First-principles data

When Sn$_{3}$Se$_{2}$I$_{2}$ [No. 12] is calculated with r2SCAN + spin-orbit coupling, the magnitude of the valence-band spin splitting is 0.00 meV, the spin-splitting parameter α of the valence band is 0.00 eV Å, the conduction-band spin splitting Δ$_{c}$ is 0.00 meV and the conduction-band spin-splitting coefficient α is 0.00 eV Å. We ran r2SCAN + spin-orbit coupling on K$_{3}$ScCl$_{6}$ [No. 14] and found that its magnitude of the valence-band spin splitting is 0.00 meV, its spin-splitting parameter α of the valence band is 0.00 eV Å, its conduction-band spin splitting Δ$_{c}$ is 0.00 meV and its conduction-band spin-splitting coefficient α is 0.00 eV Å. When SrAgIrF6 [P-31c] is calculated with r2SCAN + spin-orbit coupling, the magnitude of the valence-band spin splitting is 0.00 meV, the spin-splitting parameter α of the valence band is 0.00 eV Å, the conduction-band spin splitting Δ$_{c}$ is 0.00 meV and the conduction-band spin-splitting coefficient α is 0.00 eV Å. When Na$_{2}$InO$_{2}$F [No. 59] is calculated with r2SCAN + spin-orbit coupling, the magnitude of the valence-band spin splitting is 0.00 meV, the spin-splitting parameter α of the valence band is 0.00 eV Å, the conduction-band spin splitting Δ$_{c}$ is 0.00 meV and the conduction-band spin-splitting coefficient α is 0.00 eV Å. We ran r2SCAN + spin-orbit coupling on CaGeSeO$_{6}$ [No. 163] and found that its magnitude of the valence-band spin splitting is 0.00 meV, its spin-splitting parameter α of the valence band is 0.00 eV Å, its conduction-band spin splitting Δ$_{c}$ is 0.00 meV and its conduction-band spin-splitting coefficient α is 0.00 eV Å. We ran r2SCAN + spin-orbit coupling on CeUO$_{5}$ [No. 15] and found that its magnitude of the valence-band spin splitting is 0.00 meV, its spin-splitting parameter α of the valence band is 0.00 eV Å, its conduction-band spin splitting Δ$_{c}$ is 0.00 meV and its conduction-band spin-splitting coefficient α is 0.00 eV Å. We ran r2SCAN + spin-orbit coupling on C$_{19}$H$_{15}$NO$_{4}$ [No. 2] and found that its magnitude of the valence-band spin splitting is 0.00 meV, its spin-splitting parameter α of the valence band is 0.00 eV Å, its conduction-band spin splitting Δ$_{c}$ is 0.00 meV and its conduction-band spin-splitting coefficient α is 0.00 eV Å. We ran r2SCAN + spin-orbit coupling on PtSe$_{2}$ [No. 166] and found that its magnitude of the valence-band spin splitting is 0.00 meV, its spin-splitting parameter α of the valence band is 0.00 eV Å, its conduction-band spin splitting Δ$_{c}$ is 0.00 meV and its conduction-band spin-splitting coefficient α is 0.00 eV Å.